DFT-HSE06 run on (100) TiMoVO6 surface (P42nm), film 4.7 angstroms in thickness finished: calculated band gap = 0.00 eV
DFT-PBEsol run on Sr4Sn3Si (Pmm2) finished: density of states within about 0.4 eV of the Fermi level = 0.472 states/eV per atom
DFT-PBEsol run on W4Ir3RhNi16 (P-43m) finished: formation energy = -0.12 eV per atom
DFT (LDA) run on Mo3VS3Te5 (P1), W substituting for Mo (site 1 of 3), 1 in 6 (remark: doubtful: it includes the strain energy of another functional's geometry) finished: substitution energy = 0.38 eV
r2SCAN+rVV10 run on Mo3Pd13 (Amm2), substitutional Cu impurity at the Pd site (site 1 of 7), 1 in every 26 substituted finished: substitution energy = 0.27 eV
r2SCAN+SOC run on Ra2Sn (Fm-3m) finished: volume = 53.8 Å³ per atom
DFT-HSE06 run on (001) L-Mg2NF surface, film 10.0 angstroms in thickness finished: share of 589 nm light that the free film absorbs = 0.000 %, share of 193 nm light that the free film absorbs = 6.243 %
mBEEF run on (11-20) Nb4SnC2P surface (P-6m2), film 8.1 angstroms in thickness finished: density of states within about 0.2 eV of the Fermi level = 0.618 states/eV per atom
DFT-HSE06 run on Cs2Al2P2S (C2/m), (010) surface, 4.0 Å film finished: ionization potential = 3.74 eV
DFT (LDA) run on (0001) TiZn3 surface (P63/mmc), film 6.4 angstroms in thickness finished: work function = 4.46 eV
DFT-PBEsol run on Ca3Mg2In3 (Immm) finished: density of states within about 0.2 eV of the Fermi level = 0.433 states/eV per atom
DFT-r2SCAN run on TiNb2TaC4 (P4/mmm), substitutional W impurity at the Ti site, with 12.5% tungsten finished: density of states within about 0.4 eV of the Fermi level = 0.326 states/eV per atom
DFT-PBEsol run on Mo15Co (Pm-3m) finished: density of states within about 0.4 eV of the Fermi level = 0.810 states/eV per atom, spin polarisation near the Fermi level = -3.81 %, largest spin moment on one atom = 1.299 μB
DFT-r2SCAN run on (010) ZrTi4Ir surface (C2/m), film 6.7 angstroms in thickness finished: mean distance to the nearest neighbour = 2.609 Å, distance between the film's outermost nuclei = 4.740 Å, shortest distance between two atoms = 2.543 Å
DFT-r2SCAN run on (100) ordered Ta0.5Nb0.5C surface (P4/nmm), film 6.3 angstroms in thickness finished: work function = 4.04 eV
DFT-r2SCAN run on (010) CrRu2 surface (Pnma), film 6.0 angstroms in thickness (remark: doubtful) finished: work function = 4.70 eV